Calculated properties

According to harmonic transition-state theory on rev-vdW-DF2, the reaction Ru(PhEt)(chd)* → Ru(chd)* + PhEt* on Ru(10-15) precovered with 1.2 PhEt per nm² (1.69 nm² cell, PhEt: ethylbenzene, chd: 1,3-cyclohexadiene) (remark: this method missed its lab check on clean surfaces' barriers; an adsorbate's ring lies on the surface, and has nearly left its metal; the saddle has no imaginary mode on a rigid slab; may be too fast, as any rise to the separated fragments isn't counted) has a log10 k$_f$(200 °C) in s⁻¹ of 7.2, a log10 k$_f$(300 °C) in s⁻¹ of 8.2 and a log10 k$_f$(400 °C) in s⁻¹ of 9.0.

At the RPBE + harmonic transition-state theory on rescaled rev-vdW-DF2 geometries and vibrations level, outward diffusion of H at the Al-terminated NiAl(100) surface (1.5 H atoms/nm², from its most stable site up to 2.15 Å deep to that on the surface, no tunneling) (remark: not checked against measurements) shows a log10 of the rate coefficient in 1/s at 200 °C of 12.0, a log10 of the rate coefficient in 1/s at 300 °C of 12.2 and a log10 of the rate coefficient in 1/s at 400 °C of 12.3.

At the r²SCAN level, Fe diffusion by exchange with a vacancy in hexagonal vanadium nitride (P$\bar{6}$m2, hexagonal) (N-site substitutional–vacancy pair, vacancy also on the N site) (remark: not checked against measurements; an upper bound; activation energies built on it missed their lab check) shows a barrier to migration parallel to the (001) plane of 3.57 eV, an upper-bound activation energy for migration in three dimensions of 4.38 eV and an energy of the highest solute–vacancy exchange transition state above the lowest-energy solute–vacancy pair of 3.16 eV.

At the LAK with a full core hole on r²SCAN geometries level, an O atom (neighbours Zn at 1.96 Å (which has 4 O), Zn at 1.97 Å (4 O), Zn at 1.97 Å (4 O), Zn at 2.00 Å (4 O)) in amorphous Ga-Zn-O with Ga:Zn = 1:5 (quenched structure 7 without defects, reorganized into a lower-energy form, spectrum broadened by 1 eV, energy scale aligned using the measured ZnO peak) (remark: not checked against measurements; a learned potential made the glass) shows a cross section at the 1st of 3 maxima in the O K-edge NEXAFS spectrum of 0.95 Mb, a σ$_{abs}$ at O K-edge peak 2 of 3 of 0.95 Mb and a photoabsorption cross-section σ at the 3rd of 3 O K-edge peaks of 0.53 Mb.